Calculated properties

At the PBEsol on HSE06+D3(BJ) geometries level, the model's 54 O atoms bonded to three Hf in the amorphous HfO2 in a stack of amorphous HfO<sub>2</sub>/monolayer MoS<sub>2</sub> stack (remark: atoms' shifts narrowly missed their lab check; one small model of the interface) shows a mean O 1s chemical shift (initial state) from the average binding energy in the bulk-like region of the amorphous HfO<sub>2</sub> of -0.11 eV, a lowest initial-state O 1s BE shift with respect to the average line position inside the a-HfO<sub>2</sub> of -0.62 eV and a max initial-state ΔE<sub>B</sub>(O 1s) relative to the average E<sub>B</sub> inside the amorphous HfO<sub>2</sub> of 0.32 eV.
According to CCSD(T)//ωB97X-D3(BJ), the gas-phase dissociative ionization e⁻ + B(O)Me → BO⁺ + CH3 + 2 e⁻ (remark: not checked against measurements) has a minimum energy thermochemically required for the reaction at 0 K of 17.84 eV.
According to r2SCAN, elemental ruthenium in P6<sub>3</sub>/mmc (under hydrostatic tension) has a stored elastic energy at 0.8% mean normal strain of 7.6 meV/atom, a stored elastic energy at 2% mean normal strain of 46.7 meV/atom, a stored elastic energy at 4% mean normal strain of 174.6 meV/atom, a stored elastic energy at 6% mean normal strain of 365.7 meV/atom and a stored elastic energy at 8% mean normal strain of 605.1 meV/atom.
According to r2SCAN-D4//ωB97X-D3(BJ), gaseous WFCl2⁻ (quintet, anion of: dichlorofluorotungsten) (remark: a ground state's spin is unsure) has an electronic energy difference (triplet minus quintet) of 0.20 eV.